[HSE06 on r2SCAN+rVV10 geometries] polar orthorhombic (Pca21) HfO2 with Mg on 6.25% of the cation sites and Nb on 12.5% of the cation sites, stress-free, one quasi-random Hf26Nb4Mg2O64 cell, uniform polarization reversal with oxygen crossing the cation planes, through Pbcm: calculated band-gap energy (at the transition state) = 4.03 eV
[detailed balance with unit sticking on rev-vdW-DF2] atomic F adsorbed on Al/Cu-terminated θ-CuAl2(101) (remark: this method missed its lab check on binding energies): log10 of the thermal desorption rate constant k_des in s⁻¹ at 200 °C = -43.4, log10 of the thermal desorption rate constant k_des in s⁻¹ at 300 °C = -33.3, log10 of the thermal desorption rate constant k_des in s⁻¹ at 400 °C = -26.3